Simulation summary

compound, space group, theory, density of states at the Fermi energy [per eV per atom]
orthorhombic NiMg2Ca, Cmcm, r2SCAN, 0.64
orthorhombic Zn2MgCa2, Immm, r2SCAN, 0.51
Y5PTe5, C2/m, r²SCAN+rVV10, 0.35
orthorhombic PrGeSi, Imma, r2SCAN, 0.37
orthorhombic In2Pd2Mg7, Immm, r2SCAN, 0.28
ThCr2Si2-type Co2SrSi2, -, r2SCAN, 0.32
Tl3MnO6, R-3, r2SCAN, 0.18
rhombohedral SnCr4Se8, R-3m, r2SCAN, 0.37
tetragonal RuFeBaAs2, I-4m2, r2SCAN, 0.21
orthorhombic Cu3PdLa2, Fmmm, r2SCAN, 0.74
Mg4Rh5Sn, P4/mmm, r2SCAN, 0.32
tetragonal AlZnCuV, P4mm, r2SCAN, 0.28
tetragonal Pd4MnCa2Ge3, P-4m2, r2SCAN, 0.48
SrMg2InSi, I4mm, r2SCAN, 0.23
tetragonal ZnPdCa4, P4/mmm, r2SCAN, 0.59
tetragonal Al3PdY4, P4/mmm, r2SCAN, 0.34
tetragonal BiZn2Zr5, I4/mcm, r2SCAN, 0.63
CaYRu2In4, Amm2, r2SCAN, 0.42
ZrNb5, Cmmm, r2SCAN, 1.52
TaRu5, Cmmm, r2SCAN, 0.92
TaFe2Pd, P4/mmm, r2SCAN, 0.46
hexagonal TiYGe3, P6_3/mmc, r2SCAN, 0.24
monoclinic SnCu2Sr2, C2/c, r2SCAN, 0.18
hexagonal InZnMn4C2, P-6m2, r2SCAN, 0.28
Na3N, Pnma, r2SCAN, 0.035
trigonal VTa3C2As2, P3m1, r2SCAN, 0.37
Mn2H2I7, P1, r²SCAN+U+rVV10, 0.18
tetragonal PdCoTiZr, P4mm, r2SCAN, 0.58
orthorhombic RuZrGe, Ima2, r2SCAN, 0.34
Sr2Ag16In, R3m, r2SCAN, 0.35
cubic GaRhNiMn, F-43m, r2SCAN, 0.27
tetragonal YCaS2, P4/mmm, r2SCAN, 0.28